{"compound": "Cu7Ni", "space_group": "Fm-3m", "method": "PET-OMat-S (machine-learned potential)", "remark": "without LO-TO splitting", "top zone-centre optical mode [cm-1]": 260}